DFT results

Sc2PBi (space group No. 194), under an applied pressure of 1.5 GPa
functional: TM
volume: 21.6 Å³ per atom

Ga2AlBAs4 (space group No. 160)
functional: LDA
volume: 20.3 Å³ per atom

Cs2PtCl2Br2 (space group Pmm2)
functional: TM
volume: 37.9 Å³ per atom

Ni4Al (space group No. 87)
functional: GGA-PBEsol
volume: 10.8 Å³ per atom